Calculated properties

Formula & Symmetry & Method & Remark & Energy of mixing from MgGeN2 and MgSiN2 in the Pna21 structure [meV/atom] \\
\hline
monoclinic GeMg$_{2}$N$_{4}$Si & #7 & LDA & doubtful: it includes the strain energy of another functional's geometry & 2.441 \\